DFT results

We ran r²SCAN on Al₄FeY (P2₁/m) and found that its field gradient Vzz (Y) is 3.66 ×10²¹ V/m², its field gradient's asymmetry (Y) is 0.78, its field gradient Vzz (Fe) is 4.53 ×10²¹ V/m² and its field gradient's asymmetry (Fe) is 0.96.
When FeLiP₃O₉ (P2₁2₁2₁) is calculated with r²SCAN+U, the volume is 11.3 Å³/atom.
We ran r²SCAN on UPbLiS₄ (Imma) and found that its electrons per atom (filled shells, Pb 6s) is 1.9, its band centre from the valence band top (filled shells, Pb 6s) is -6.76 eV, its electrons per atom (filled shells, Pb 6p) is 1.4, its electrons per atom (filled shells, U 6d) is 2.6, its electrons per atom (filled shells, U 5f) is 2.8 and its band centre from the valence band top (filled shells, U 5f) is -1.04 eV.
When LiScB₄H₁₆ (Ccc2) is calculated with r²SCAN + SOC, the r2SCAN gap with the coupling is 5.13 eV.